Calculated properties

crystal & space group & functional & formation energy [eV atom⁻¹] & lab value \\
\hline
Ga$_{2}$SnO$_{4}$Cl$_{2}$ & C2/m & r2SCAN+rVV10 & -1.80 & - \\
AlSe & R3m & r2SCAN+rVV10 & -0.82 & - \\
NaBaMgCu & P4/nmm & DFT-PBEsol & -0.02 & - \\
Cr$_{3}$B$_{4}$ & Immm & DFT-PBE & -0.46 & formation enthalpy -281.2 kJ/mol (orthorhombic, 298 K) \\